First-principles data

At the harmonic transition-state theory on optB88-vdW//rev-vdW-DF2 level, c-[CH(O)CHCHCHCH]* + O* → c-[CCHCH(O)CHCH]* + OH* on Ru(10-11) (remark: the same calculation in rev-vdW-DF2 missed its lab check on barriers) shows a base-10 logarithm of the per-site forward rate constant in s⁻¹ at 200 °C and unit coverages of -3.0, a base-10 logarithm of the per-site forward rate constant in s⁻¹ at 300 °C and unit coverages of -0.2, a base-10 logarithm of the per-site forward rate constant in s⁻¹ at 400 °C and unit coverages of 1.8 and a log10 of the reverse rate constant in s⁻¹ at 300 °C, per site at unit coverages of 4.6. At the harmonic transition-state theory on rev-vdW-DF2 level, the reaction Mo(CH3C(O)CC(CH3)O)(acac)* → Mo(acac)* + CH3C(O)CC(CH3)O* on Mo(110) (acac: acetylacetonate) (remark: this method missed its lab check on barriers; the barrier may be too low, as DFT didn't follow the whole path; the barrier may be far too high, as the path may not begin at the reactant's lowest pose; DFT didn't follow the whole path) shows a log10 kf(200 °C) in s⁻¹ of -4.2, a log10 kf(300 °C) in s⁻¹ of -1.1, a log10 kf(400 °C) in s⁻¹ of 1.1 and a log10 of the reverse rate constant in s⁻¹ at 300 °C, per site at unit coverages of 1.0.